Simulation summary

We ran DFT-HSE06 on RbFeSe₂ (C2/c) (-0.8% biaxial strain in the (010) plane) and found that its largest Fe–ligand distance in the first coordination shell is 2.382 Å and its out-of-plane strain ε⊥ for the (010) orientation is 0.549 %. We ran DFT-r2SCAN on Ca2MgNP (P4/mmm) and found that its mean atomic volume is 18.7 Å³/atom.